Relaxed structures from a DFT study of interstitial Mn in Al7BN8 (Cm)

They can include metastable forms and reference structures, such as a clean host or a free molecule. Learned potentials proposed many of the starting structures, and made any amorphous part.

A periodic cell (Al42B6MnN48, charge -3, net moment 2 μB), relaxed in HSE06 with forces of up to 0.11 eV/Å left:
97
Lattice="9.7657 0 0.0055 4.8829 -9.1373 0.0027 -0.0177 0 -10.5579" pbc="T T T"
N 8.054 -3.062 -10.551
Al 4.869 -6.096 -10.455
N 12.778 -6.055 -10.452
Al 4.863 -3.066 -10.536
N 3.146 -0.057 -10.531
Al 5.022 -0.028 -10.54
Al 9.951 -6.09 -10.434
N 8.134 -6.113 -10.249
N 5.516 -7.63 -9.654
N 5.54 -4.589 -9.667
N 5.559 -1.559 -9.667
Al 7.429 -1.564 -9.661
N 10.443 -1.502 -9.66
Al 7.43 -7.674 -9.604
N 10.455 -7.671 -9.612
Al 12.298 -7.619 -9.612
Al 7.435 -4.557 -9.608
N 10.48 -4.529 -9.616
Al 2.601 -1.643 -9.591
Al 2.596 -4.423 -9.545
Al 9.847 -7.68 -7.857
Al 4.987 -7.594 -7.855
Al 9.91 -4.558 -7.862
Al 4.901 -4.527 -7.891
Al 4.901 -1.585 -7.911
Al 9.92 -1.529 -7.884
N 7.936 -7.724 -7.755
N 12.846 -7.574 -7.783
N 7.98 -4.395 -7.765
N 7.991 -1.663 -7.831
N 3.028 -4.93 -7.695
N 3.021 -1.188 -7.732
Al 2.624 -3.041 -7.216
N 5.716 -9.109 -7.023
B 7.389 -9.081 -6.986
N 10.597 -6.153 -7.033
B 12.264 -6.182 -6.997
N 5.58 -6.062 -7.019
Al 7.42 -6.058 -6.996
N 5.79 -3.05 -7.035
B 7.408 -3.049 -7.015
N 10.51 -3.036 -7.028
N 5.569 -0.066 -7.017
Al 7.409 -0.068 -6.999
N 7.906 -3.026 -5.462
N 7.875 -9.119 -5.421
N 12.817 -6.158 -5.398
N 3.197 -3.035 -5.383
Al 4.938 -6.096 -5.299
Al 9.911 -6.118 -5.291
Al 9.808 -3.054 -5.335
Al 5.063 -3.034 -5.316
Al 0.168 -0.015 -5.292
Al 4.89 -0.016 -5.309
N 8.061 -0.041 -5.27
N 8.03 -6.092 -5.243
N 10.476 -4.563 -4.49
Al 2.548 -4.544 -4.536
N 10.466 -7.657 -4.442
Al 12.3 -7.678 -4.421
N 5.512 -7.609 -4.353
N 5.52 -4.576 -4.371
Al 7.428 -4.557 -4.384
Al 2.539 -1.566 -4.449
N 10.411 -1.564 -4.384
N 5.536 -1.503 -4.367
Al 7.421 -1.516 -4.367
Al 7.421 -7.614 -4.344
N 8.249 -4.247 -2.784
N 8.235 -7.927 -2.734
Al 10.064 -4.477 -2.688
N 2.926 -4.422 -2.662
Al 4.794 -4.436 -2.667
Al 4.812 -7.74 -2.645
Al 10.047 -7.718 -2.642
N 3.07 -1.707 -2.607
Al 4.975 -1.542 -2.591
Al 9.861 -1.526 -2.603
N 12.704 -7.798 -2.544
N 7.953 -1.341 -2.513
N 5.585 -9.133 -1.754
N 4.96 -6.087 -1.782
B 6.351 -6.07 -1.85
Mn 8.059 -6.078 -1.797
B 2.488 -3.009 -1.821
N 10.657 -2.988 -1.757
N 10.402 -6.09 -1.735
Al 12.337 -6.069 -1.7
N 5.574 -3.068 -1.737
Al 7.432 -3.019 -1.728
Al 2.566 -0.082 -1.731
N 5.787 -0.071 -1.709
B 7.369 -0.043 -1.732
N 3.027 -3.06 -0.367
N 7.952 -0.004 -0.133
Al 9.965 -3.045 0
Al 0.083 -0.013 -0.015

A periodic cell (Al42B6MnN48, charge +5, net moment 2 μB), relaxed in HSE06 with forces of up to 0.13 eV/Å left:
97
Lattice="9.7657 0 0.0055 4.8829 -9.1373 0.0027 -0.0177 0 -10.5579" pbc="T T T"
N 7.954 -9.136 -10.527
Al 4.975 -6.131 -10.543
N 12.868 -6.106 -10.545
N 8.091 -3.001 -10.389
Al 7.175 -1.416 -9.928
Al 2.651 -1.611 -9.838
Al 12.221 -7.572 -9.653
Al 2.493 -4.635 -9.675
Al 7.281 -4.58 -9.691
N 5.375 -1.562 -9.687
N 5.468 -7.673 -9.609
Al 7.336 -7.654 -9.619
N 10.33 -7.578 -9.618
N 5.438 -4.556 -9.631
N 10.316 -4.543 -9.59
N 10.326 -1.573 -9.551
Mn 8.972 -2.72 -8.572
N 7.963 -1.363 -8.147
N 3.013 -1.8 -8.022
Al 4.918 -7.554 -7.859
Al 4.892 -4.626 -7.873
Al 4.91 -1.595 -7.883
Al 9.844 -7.692 -7.842
N 12.791 -7.499 -7.795
N 2.967 -4.84 -7.805
Al 10.051 -4.748 -7.782
N 7.959 -4.29 -7.777
Al 1.214 -1.316 -7.79
N 7.935 -7.679 -7.71
N 10.327 -2.974 -7.107
Al 12.239 -9.065 -6.957
B 12.25 -6.185 -6.962
N 5.562 -6.059 -6.993
Al 2.556 -3.26 -6.985
N 5.706 -3.12 -6.974
N 5.523 -0.099 -7.018
N 5.835 -8.92 -6.892
N 10.613 -6.221 -6.947
Al 7.384 -6.05 -6.924
B 7.291 -8.597 -6.672
B 7.141 -3.393 -6.702
N 7.883 -9.033 -5.371
N 12.757 -6.116 -5.415
N 7.807 -3.082 -5.409
Al 9.784 -9.132 -5.26
Al 4.883 -6.091 -5.254
N 3.088 -3.046 -5.284
Al 9.721 -3.028 -5.29
N 7.994 -0.027 -5.27
Al 4.968 -9.104 -5.208
N 8.005 -6.059 -5.221
Al 9.882 -6.128 -5.211
Al 4.958 -3.051 -5.195
Al 12.259 -7.649 -4.355
Al 2.485 -4.562 -4.381
N 10.364 -4.533 -4.424
Al 2.478 -1.538 -4.382
N 5.461 -1.502 -4.354
N 10.363 -1.539 -4.413
N 10.383 -7.651 -4.333
N 5.487 -7.579 -4.318
Al 7.359 -7.519 -4.265
N 5.486 -4.592 -4.34
Al 7.347 -4.624 -4.274
Al 7.325 -1.484 -4.348
Al 9.842 -7.598 -2.559
Al 4.958 -4.574 -2.566
Al 9.839 -4.605 -2.634
N 3.041 -4.45 -2.567
Al 4.957 -1.531 -2.569
Al 9.826 -1.496 -2.628
N 12.788 -7.753 -2.529
Al 4.939 -7.633 -2.548
N 7.918 -7.46 -2.464
N 7.931 -4.7 -2.461
N 3.039 -1.658 -2.548
N 7.915 -1.403 -2.52
N 10.609 -3.052 -1.874
B 12.208 -9.077 -1.761
B 2.483 -3.088 -1.848
N 10.584 -9.131 -1.73
N 5.709 -6.102 -1.714
B 7.319 -6.117 -1.693
N 10.422 -6.07 -1.7
Al 12.261 -6.095 -1.719
N 5.581 -3.052 -1.703
Al 7.412 -3.045 -1.725
N 0.647 -0.031 -1.699
Al 2.482 0 -1.722
N 2.931 -3.135 -0.255
N 12.732 -9.074 -0.195
Al 10.097 -3.086 -0.161
N 7.841 -6.096 -0.079
Al 9.838 -9.091 -0.007
Al 14.614 -9.136 0.008
Al 9.728 -6.096 -0.005
Al 4.843 -3.101 -0.05

A periodic cell (Al42B6MnN48, charge +5, net moment 2 μB), relaxed in HSE06 with forces of up to 0.18 eV/Å left:
97
Lattice="9.7657 0 0.0055 4.8829 -9.1373 0.0027 -0.0177 0 -10.5579" pbc="T T T"
Al 4.971 -6.133 -10.538
N 3.067 -0.006 -10.539
Al 9.701 -0.021 -10.536
N 8.085 -3.003 -10.406
Al 2.624 -1.617 -9.835
Al 7.191 -1.424 -9.818
Al 2.492 -4.641 -9.671
Al 7.288 -4.577 -9.682
N 5.369 -1.568 -9.693
N 5.456 -7.681 -9.616
Al 7.33 -7.665 -9.616
N 10.324 -7.591 -9.628
Al 12.217 -7.582 -9.648
N 5.44 -4.564 -9.637
N 10.319 -4.56 -9.603
N 10.35 -1.579 -9.578
Mn 8.99 -2.732 -8.582
N 7.923 -1.448 -8.077
N 3 -1.795 -8.025
Al 4.903 -7.566 -7.86
Al 4.891 -4.635 -7.871
Al 4.91 -1.607 -7.885
Al 9.845 -7.701 -7.843
N 12.778 -7.504 -7.792
N 2.97 -4.845 -7.813
Al 10.024 -4.754 -7.791
N 7.949 -4.329 -7.782
Al 1.184 -1.322 -7.803
N 7.931 -7.681 -7.718
N 10.337 -2.991 -7.111
N 10.606 -6.22 -6.959
B 12.242 -6.2 -6.984
N 5.552 -6.076 -6.996
Al 2.547 -3.261 -7.001
N 5.68 -3.135 -6.981
N 5.516 -0.102 -7.024
Al 7.375 -0.002 -7.013
N 5.833 -8.928 -6.899
Al 7.375 -6.04 -6.939
B 7.15 -3.343 -6.766
B 7.287 -8.605 -6.688
N 7.873 -9.037 -5.375
N 12.745 -6.124 -5.42
N 7.795 -3.086 -5.42
Al 4.872 -6.093 -5.267
N 3.083 -3.055 -5.291
Al 9.707 -3.034 -5.313
Al 4.898 -0.004 -5.283
N 7.985 -0.036 -5.286
Al 4.958 -9.116 -5.225
N 7.995 -6.068 -5.226
Al 9.874 -6.129 -5.229
Al 4.956 -3.065 -5.218
Al 12.253 -7.663 -4.393
Al 2.477 -4.567 -4.397
N 10.352 -4.538 -4.431
Al 2.473 -1.544 -4.404
N 5.449 -1.512 -4.364
Al 7.321 -1.497 -4.372
N 10.355 -1.548 -4.421
N 10.373 -7.655 -4.342
N 5.471 -7.587 -4.325
Al 7.355 -7.524 -4.281
N 5.479 -4.602 -4.343
Al 7.345 -4.617 -4.296
Al 4.955 -7.622 -2.558
Al 9.837 -7.613 -2.578
Al 4.956 -4.577 -2.578
Al 9.84 -4.601 -2.648
N 3.029 -4.456 -2.574
N 3.019 -1.667 -2.553
Al 4.96 -1.54 -2.582
Al 9.821 -1.509 -2.644
N 12.765 -7.773 -2.533
N 7.898 -7.466 -2.469
N 7.919 -4.707 -2.459
N 7.903 -1.41 -2.53
N 10.603 -3.06 -1.874
B 2.484 -3.089 -1.839
B 12.211 -9.097 -1.738
N 5.701 -6.105 -1.716
B 7.327 -6.106 -1.686
N 10.409 -6.088 -1.718
Al 12.266 -6.082 -1.715
N 5.568 -3.063 -1.717
Al 7.409 -3.036 -1.691
N 0.621 -0.036 -1.708
Al 2.48 -0.001 -1.718
N 5.685 -0.002 -1.744
N 2.934 -3.14 -0.264
N 12.71 -9.1 -0.201
Al 10.091 -3.093 -0.158
N 7.832 -6.103 -0.09
Al 9.84 -9.114 -0.004
Al 9.726 -6.106 -0.002
N 12.879 -6.117 0.008
Al 4.85 -3.102 -0.047

A periodic cell (Al42B6MnN48, charge +3, net moment 2 μB), relaxed in HSE06 with forces of up to 0.12 eV/Å left:
97
Lattice="9.7657 0 0.0055 4.8829 -9.1373 0.0027 -0.0177 0 -10.5579" pbc="T T T"
N 7.965 -9.123 -10.544
Al 9.83 -9.123 -10.461
Al 9.78 -6.062 -10.532
N 12.869 -6.082 -10.523
Al 4.962 -6.04 -10.484
Al 9.885 -3.055 -10.497
Al 4.896 -3.024 -10.533
N 8.011 -2.981 -10.517
N 5.477 -7.61 -9.685
Al 7.356 -7.612 -9.659
Al 2.479 -1.497 -9.651
N 10.354 -1.463 -9.693
N 10.342 -7.566 -9.609
Al 12.217 -7.528 -9.574
Al 2.496 -4.582 -9.621
N 10.384 -4.579 -9.602
N 5.488 -4.516 -9.59
Al 7.364 -4.441 -9.566
N 5.487 -1.525 -9.616
Al 7.35 -1.507 -9.614
Al 4.952 -7.573 -7.898
Al 9.828 -1.54 -7.909
N 7.92 -7.733 -7.823
Al 9.835 -7.61 -7.829
N 12.805 -7.469 -7.758
N 3.028 -4.707 -7.775
Al 4.943 -4.576 -7.816
Al 9.846 -4.542 -7.83
N 7.922 -4.413 -7.769
N 7.924 -1.622 -7.774
Al 4.973 -1.515 -7.842
N 3.049 -1.398 -7.836
N 5.736 -9.129 -7.146
B 2.494 -0.031 -7.105
N 10.46 -9.13 -6.98
N 5.533 -6.106 -6.959
Al 7.373 -6.076 -6.992
N 10.591 -6.075 -6.994
B 12.211 -6.064 -6.983
B 7.336 -3.069 -6.982
Al 2.503 -3.04 -6.987
N 5.712 -3.046 -6.992
N 10.429 -3.011 -6.984
Al 12.295 -9.119 -6.95
N 2.974 -0.064 -5.533
N 12.72 -6.086 -5.368
N 7.859 -3.077 -5.432
Al 0.295 -0.003 -5.443
N 7.999 -6.087 -5.253
Al 9.874 -6.055 -5.263
N 3.135 -3.063 -5.257
Al 5.009 -3.069 -5.251
Al 9.75 -3.024 -5.28
Al 4.875 -0.025 -5.308
Al 4.85 -6.1 -5.245
N 12.975 -9.115 -5.141
Al 7.486 -7.684 -4.551
N 10.29 -7.638 -4.378
Al 12.128 -7.587 -4.396
Al 2.485 -4.53 -4.351
Al 2.553 -1.563 -4.391
Al 7.355 -1.584 -4.434
N 5.476 -7.643 -4.296
N 5.503 -4.612 -4.328
Al 7.375 -4.608 -4.344
N 10.354 -4.513 -4.327
N 5.492 -1.498 -4.345
N 10.412 -1.466 -4.347
Mn 13.913 -9.007 -3.282
N 7.864 -7.883 -2.735
N 8.166 -1.586 -2.732
Al 9.74 -7.643 -2.599
Al 4.956 -4.498 -2.571
Al 4.971 -1.537 -2.565
N 12.63 -7.84 -2.492
Al 6.027 -7.462 -2.507
Al 9.858 -4.632 -2.545
N 3.064 -4.496 -2.503
N 3.042 -1.8 -2.52
Al 10.058 -1.766 -2.543
N 7.944 -4.653 -2.428
N 0.63 -0.007 -1.8
N 10.533 -9.117 -1.666
N 10.404 -6.164 -1.72
Al 12.266 -6.105 -1.688
B 2.523 -3.156 -1.678
N 10.683 -3.188 -1.656
N 5.594 -3.005 -1.702
Al 7.434 -2.939 -1.694
Al 2.559 -0.228 -1.702
N 5.836 -5.895 -1.616
B 11.995 -8.816 -1.478
B 7.299 -5.566 -1.412
N 12.686 -9.062 -0.126
N 7.893 -5.973 -0.089
N 3.023 -3.055 -0.117
Al 14.61 -9.095 -0.034

A periodic cell (Al42B6MnN48, charge +3, net moment 4 μB), relaxed in HSE06 with forces of up to 0.14 eV/Å left:
97
Lattice="9.7657 0 0.0055 4.8829 -9.1373 0.0027 -0.0177 0 -10.5579" pbc="T T T"
N 7.953 -9.118 -10.546
Al 9.815 -9.119 -10.451
Al 9.761 -6.051 -10.521
N 12.861 -6.067 -10.511
Al 4.952 -6.038 -10.481
Al 4.9 -3.018 -10.534
N 8.009 -2.97 -10.518
Al 9.884 -3.043 -10.509
N 5.466 -7.612 -9.684
Al 7.344 -7.61 -9.655
Al 2.473 -1.493 -9.651
N 10.349 -1.454 -9.696
N 10.333 -7.56 -9.605
Al 12.212 -7.514 -9.563
Al 2.493 -4.571 -9.616
N 10.383 -4.568 -9.609
N 5.485 -4.512 -9.591
Al 7.359 -4.431 -9.565
N 5.486 -1.518 -9.614
Al 7.35 -1.494 -9.617
Al 4.953 -7.587 -7.887
Al 9.831 -1.541 -7.907
N 7.915 -7.738 -7.821
Al 9.832 -7.617 -7.825
N 3.03 -4.717 -7.775
Al 4.942 -4.583 -7.817
Al 9.844 -4.551 -7.843
N 7.922 -4.421 -7.772
N 7.928 -1.622 -7.774
Al 4.975 -1.522 -7.84
N 3.048 -1.402 -7.837
N 12.805 -7.475 -7.749
N 5.732 -9.136 -7.119
B 2.492 -0.038 -7.1
N 10.467 -9.136 -6.98
N 5.529 -6.112 -6.956
Al 7.367 -6.081 -6.993
N 10.588 -6.08 -6.996
B 12.211 -6.069 -6.983
Al 2.51 -3.051 -6.993
N 5.722 -3.053 -6.997
B 7.342 -3.079 -6.988
N 10.438 -3.028 -7.013
Al 12.303 -9.124 -6.942
N 2.992 -0.075 -5.537
N 12.717 -6.095 -5.367
N 7.869 -3.09 -5.441
Al 0.303 -0.051 -5.397
N 7.992 -6.096 -5.254
Al 9.863 -6.059 -5.27
N 3.174 -3.097 -5.276
Al 5.035 -3.088 -5.255
Al 9.771 -3.057 -5.309
Al 4.885 -0.041 -5.311
Al 4.849 -6.117 -5.24
N 12.977 -9.107 -5.107
Al 7.505 -7.701 -4.552
N 10.257 -7.644 -4.383
Al 12.084 -7.566 -4.388
Al 2.489 -4.537 -4.352
Al 2.594 -1.596 -4.426
Al 7.377 -1.598 -4.443
N 10.498 -1.565 -4.425
N 5.477 -7.665 -4.279
N 5.511 -4.63 -4.322
Al 7.379 -4.614 -4.342
N 10.356 -4.534 -4.33
N 5.509 -1.51 -4.343
Mn 13.846 -8.952 -3.187
N 8.24 -1.61 -2.764
N 7.871 -7.877 -2.733
Al 9.743 -7.622 -2.59
Al 4.962 -4.495 -2.568
Al 10.143 -1.794 -2.635
Al 4.975 -1.533 -2.566
N 12.514 -7.737 -2.455
Al 6.056 -7.45 -2.511
Al 9.842 -4.618 -2.549
N 3.069 -4.479 -2.5
N 3.046 -1.799 -2.532
N 7.933 -4.647 -2.426
N 0.631 -0.019 -1.819
N 10.506 -9.108 -1.658
N 10.361 -6.131 -1.701
Al 12.22 -6.052 -1.662
B 2.53 -3.152 -1.681
N 10.69 -3.185 -1.66
N 5.607 -2.995 -1.703
Al 7.45 -2.924 -1.698
Al 2.572 -0.229 -1.709
N 5.833 -5.894 -1.611
B 11.942 -8.733 -1.459
B 7.291 -5.554 -1.403
N 12.671 -9.036 -0.135
N 7.877 -5.966 -0.08
N 3.027 -3.046 -0.118
Al 14.6 -9.094 -0.041

A periodic cell (Al42B6MnN48, charge -3, net moment 4 μB), relaxed in HSE06 with forces of up to 0.22 eV/Å left:
97
Lattice="9.7657 0 0.0055 4.8829 -9.1373 0.0027 -0.0177 0 -10.5579" pbc="T T T"
N 8.047 -3.064 -10.551
Al 5.032 -0.019 -10.551
Al 4.921 -6.101 -10.491
Al 9.983 -6.094 -10.465
N 3.151 -0.031 -10.542
N 12.803 -6.074 -10.417
N 8.175 -6.109 -10.21
N 5.527 -4.574 -9.655
N 5.547 -1.559 -9.663
Al 7.426 -1.561 -9.672
N 10.435 -1.502 -9.657
Al 7.435 -7.66 -9.608
N 10.47 -7.675 -9.61
N 5.525 -7.638 -9.649
Al 12.311 -7.629 -9.609
Al 7.431 -4.56 -9.618
Al 2.579 -4.493 -9.579
N 10.484 -4.526 -9.611
Al 2.569 -1.569 -9.64
Al 9.858 -7.664 -7.865
Al 4.997 -7.61 -7.859
Al 4.953 -4.559 -7.874
Al 9.886 -4.557 -7.868
Al 4.949 -1.55 -7.9
Al 9.895 -1.54 -7.885
N 7.944 -7.764 -7.757
N 12.854 -7.541 -7.773
N 7.961 -4.397 -7.766
N 7.976 -1.656 -7.837
N 3.049 -1.281 -7.778
N 3.059 -4.837 -7.717
Al 2.579 -3.042 -7.11
B 7.393 -9.119 -6.995
N 5.593 -6.083 -7.02
Al 7.433 -6.08 -6.993
N 10.612 -6.128 -7.042
B 12.272 -6.14 -6.998
B 7.4 -3.054 -7.007
N 5.766 -3.044 -7.045
N 10.484 -3.041 -7.013
N 0.848 -0.001 -7.041
N 5.574 -0.045 -7.011
Al 7.414 -0.049 -6.999
N 7.884 -3.035 -5.47
N 12.823 -6.135 -5.411
N 2.989 -0.004 -5.443
Al 4.942 -6.102 -5.298
Al 9.924 -6.111 -5.289
Al 9.784 -3.073 -5.304
N 3.19 -3.019 -5.347
Al 5.058 -3.02 -5.316
N 8.066 -0.053 -5.283
Al 0.172 -0.037 -5.303
Al 4.886 0 -5.297
N 8.039 -6.097 -5.246
N 10.481 -7.647 -4.454
N 10.495 -4.57 -4.481
Al 2.56 -4.533 -4.494
Al 12.313 -7.683 -4.434
N 5.508 -7.63 -4.388
N 5.505 -4.564 -4.406
Al 7.415 -4.579 -4.354
Al 2.531 -1.558 -4.408
N 10.405 -1.577 -4.374
N 5.53 -1.493 -4.37
Al 7.418 -1.522 -4.365
Al 7.417 -7.611 -4.338
N 8.277 -7.949 -2.762
N 8.304 -4.198 -2.813
Al 4.83 -7.768 -2.667
Al 10.091 -4.502 -2.664
Al 4.829 -4.422 -2.679
N 12.707 -7.856 -2.577
Al 10.076 -7.688 -2.637
N 2.941 -4.352 -2.635
N 3.066 -1.695 -2.567
Al 9.846 -1.558 -2.593
Al 4.967 -1.51 -2.593
N 7.942 -1.353 -2.511
B 6.115 -6.048 -1.898
N 4.708 -6.104 -1.825
B 2.492 -3.006 -1.797
B 7.368 -0.051 -1.766
N 0.698 -0.023 -1.76
Mn 7.899 -6.095 -1.74
N 10.51 -6.093 -1.731
Al 12.456 -6.082 -1.708
N 5.571 -3.033 -1.747
Al 7.431 -3.037 -1.739
N 10.674 -2.994 -1.727
Al 2.561 -0.052 -1.744
N 5.791 -0.064 -1.709
N 3.049 -3.048 -0.267
N 7.955 -0.009 -0.125
Al 4.919 -3.061 -0.007
Al 9.954 -3.049 0.002
Al 0.076 -0.01 -0.024

A periodic cell (Al42B6MnN48, charge +2, net moment 5 μB), relaxed in DD-RSH-CAM:
97
Lattice="9.7657 0 0.0055 4.8829 -9.1373 0.0027 -0.0177 0 -10.5579" pbc="T T T"
N 7.993 -9.115 -10.538
Al 9.85 -9.091 -10.537
Al 5.011 -6.112 -10.519
N 12.914 -6.125 -10.532
Al 9.74 -0.014 -10.506
N 8.036 -3.012 -10.435
Al 2.609 -1.585 -9.84
Al 2.564 -4.619 -9.688
Al 7.374 -4.644 -9.711
N 10.478 -4.582 -9.686
N 5.363 -1.537 -9.665
Al 7.19 -1.477 -9.676
Al 7.359 -7.65 -9.618
N 5.491 -7.65 -9.593
N 10.335 -7.566 -9.591
Al 12.235 -7.569 -9.611
N 5.496 -4.543 -9.609
N 10.435 -1.518 -9.601
Mn 8.833 -2.841 -8.3
N 8.207 -4.831 -8.067
N 2.985 -1.794 -8.013
Al 10.083 -4.816 -7.903
Al 4.85 -1.518 -7.87
Al 4.939 -7.557 -7.836
Al 9.8 -7.64 -7.813
N 12.81 -7.515 -7.76
N 3.042 -4.834 -7.793
Al 4.961 -4.589 -7.832
Al 1.156 -1.401 -7.813
N 7.894 -7.747 -7.692
N 7.494 -1.586 -7.705
B 12.271 -6.18 -6.951
N 5.57 -6.061 -6.964
Al 7.413 -6.032 -6.975
Al 2.573 -3.267 -6.954
N 10.46 -3.08 -7.021
N 5.428 -0.01 -6.961
Al 12.167 -9.062 -6.919
N 5.8 -8.977 -6.886
N 10.672 -6.209 -6.933
N 5.576 -3.014 -6.912
B 7.257 -8.641 -6.676
B 6.984 -2.594 -6.704
N 12.766 -6.081 -5.37
N 7.766 -2.928 -5.41
N 7.841 -9.021 -5.337
Al 9.725 -3 -5.307
Al 4.947 -9.09 -5.194
Al 9.74 -9.088 -5.227
N 12.852 -9.094 -5.218
Al 4.887 -6.059 -5.244
Al 9.879 -6.076 -5.222
N 8.002 -6.026 -5.233
N 3.08 -3.024 -5.226
Al 4.926 -3.022 -5.146
N 10.339 -4.499 -4.379
Al 2.449 -1.519 -4.356
N 10.339 -1.516 -4.368
N 5.474 -7.556 -4.309
N 10.371 -7.604 -4.32
Al 12.248 -7.604 -4.317
Al 7.346 -7.478 -4.281
N 5.485 -4.564 -4.324
Al 2.462 -4.533 -4.349
Al 7.348 -4.542 -4.345
N 5.45 -1.456 -4.316
Al 7.328 -1.405 -4.277
Al 9.838 -7.581 -2.554
Al 4.966 -4.557 -2.553
Al 9.825 -4.573 -2.592
Al 9.834 -1.487 -2.573
N 12.79 -7.744 -2.48
Al 4.935 -7.616 -2.534
N 7.916 -7.462 -2.496
N 7.92 -4.657 -2.505
N 3.039 -4.446 -2.539
N 3.027 -1.631 -2.529
Al 4.942 -1.513 -2.536
N 7.918 -1.369 -2.471
B 2.481 -3.081 -1.775
N 10.603 -3.035 -1.785
N 5.527 -9.132 -1.677
Al 7.363 -9.112 -1.704
N 10.588 -9.11 -1.708
B 12.213 -9.106 -1.692
N 5.71 -6.088 -1.71
B 7.339 -6.116 -1.704
N 10.428 -6.069 -1.711
Al 12.264 -6.087 -1.686
N 5.571 -3.035 -1.708
Al 7.405 -3.025 -1.665
N 7.865 -6.128 -0.18
N 3.016 -3.111 -0.245
N 12.728 -9.125 -0.075
Al 9.767 -6.076 -0.001
Al 4.895 -3.073 -0.023
Al 10.006 -3.051 -0.048

A periodic cell (Al42B6MnN48, charge +1, net moment 4 μB), relaxed in DD-RSH-CAM with forces of up to 0.11 eV/Å left:
97
Lattice="9.7657 0 0.0055 4.8829 -9.1373 0.0027 -0.0177 0 -10.5579" pbc="T T T"
N 7.867 -9.135 -10.524
N 12.606 -9.135 -10.503
Al 4.975 -6.078 -10.547
N 12.863 -6.096 -10.55
Al 9.858 -3.053 -10.545
Al 9.696 -9.134 -10.374
N 5.431 -7.636 -9.668
Al 2.479 -4.583 -9.673
N 10.366 -4.59 -9.654
N 5.483 -4.54 -9.658
Al 7.362 -4.549 -9.67
N 10.314 -1.494 -9.666
Al 7.31 -7.626 -9.643
N 10.317 -7.579 -9.596
Al 12.191 -7.513 -9.556
N 5.435 -1.552 -9.599
Al 7.309 -1.619 -9.559
Al 2.428 -1.506 -9.644
Al 4.945 -7.59 -7.871
Al 4.946 -4.573 -7.885
Al 9.83 -4.559 -7.882
Al 9.828 -1.541 -7.87
N 7.898 -7.746 -7.812
Al 9.813 -7.612 -7.819
N 12.797 -7.467 -7.772
N 3.028 -4.68 -7.846
N 7.913 -4.453 -7.845
N 7.913 -1.666 -7.775
Al 4.932 -1.518 -7.823
N 3.018 -1.387 -7.814
N 5.703 -9.133 -7.056
N 10.439 -9.134 -6.986
Al 12.275 -9.135 -6.975
N 5.545 -6.076 -7.031
Al 7.378 -6.085 -7.003
N 10.588 -6.074 -7.017
B 12.229 -6.038 -7.02
N 5.704 -3.056 -7.02
B 7.346 -3.096 -7.024
N 10.428 -3.054 -7.029
Al 2.495 -3.047 -7.005
B 2.46 0.001 -7.037
N 12.756 -6.01 -5.507
N 7.874 -3.123 -5.512
N 7.915 -9.135 -5.448
Al 5.067 -9.134 -5.296
Al 9.8 -9.134 -5.273
Al 4.897 -6.076 -5.318
N 8.048 -6.087 -5.289
Al 9.904 -6.068 -5.265
Al 5.022 -3.063 -5.268
Al 9.78 -3.056 -5.315
N 3.166 -3.045 -5.292
N 12.915 -9.135 -5.205
N 5.598 -7.577 -4.462
Al 12.264 -7.494 -4.509
Al 7.382 -1.64 -4.513
N 10.481 -1.553 -4.46
Al 7.446 -7.595 -4.433
N 5.513 -4.599 -4.356
Al 7.399 -4.628 -4.372
Al 2.516 -4.503 -4.375
N 10.396 -4.533 -4.352
Al 2.563 -1.538 -4.436
N 10.394 -7.627 -4.338
N 5.512 -1.503 -4.341
N 13.062 -7.206 -2.851
N 8.178 -1.925 -2.854
Mn 13.082 -9.133 -2.657
Al 5.168 -7.425 -2.694
Al 10.049 -1.705 -2.691
Al 9.801 -7.586 -2.567
Al 9.85 -4.609 -2.579
Al 4.967 -4.522 -2.583
Al 4.918 -1.547 -2.57
N 7.891 -7.524 -2.542
N 7.945 -4.796 -2.508
N 3.062 -4.338 -2.51
N 3.007 -1.614 -2.543
N 5.41 -9.134 -1.815
Al 7.328 -9.136 -1.721
B 7.367 -6.055 -1.704
N 10.453 -6.114 -1.713
N 5.774 -6.015 -1.707
Al 12.295 -5.981 -1.738
Al 7.412 -3.151 -1.742
B 2.485 -3.075 -1.709
N 10.656 -3.113 -1.705
N 5.57 -3.017 -1.716
N 10.408 -9.134 -1.544
B 11.8 -9.134 -1.162
N 7.878 -6.102 -0.129
N 2.995 -3.03 -0.13
Al 14.608 -9.134 -0.012
Al 9.768 -6.092 0.003
Al 4.884 -3.039 -0.001
N 7.998 -3.037 0.005
